Computed values

Within PBEsol+D3(BJ), GaInSTe2 [Cm] (remark: doubtful: the gap is so narrow that the bands may be inverted) is found to have an electron band mass of 0.11 m₀. Within PET-MAD-S 1.6 (machine-learned potential), Nb7Ta2 [C2/m] (-2% biaxial strain in the (100) plane) is found to have an atomic volume of 18.0 A^3/atom. Cd3MgSeTe3 [P3m1] (+1.5% uniaxial strain along [11-20]) was studied in r2SCAN meta-GGA (remark: without LO-TO splitting), where its ω_max(Γ) equals 262 cm^-1. Within DFT (PBEsol), Cu2Sn3 [P-3m1] is found to have an atomic volume of 20.6 A^3/atom. Ga4BAs5 [I-4m2] (-1% uniaxial strain along [100]) was studied in CHGNet 0.3.0 (machine-learned potential), where its softest optical mode frequency at q = 0 (negative if unstable) equals 27.27 cm^-1. CdIr2Sn2 [P-3m1] was studied in r2SCAN meta-GGA, where its formation energy per atom equals -0.15 eV atom⁻¹. Within HSE06 hybrid DFT, AsCuGeTe [R3m] is found to have a formation energy per atom of -0.08 eV atom⁻¹. Within r2SCAN meta-GGA, CsNi2O4Rb3 [Amm2] is found to have a softest optical mode frequency at q = 0 (negative if unstable) of 44.18 cm^-1.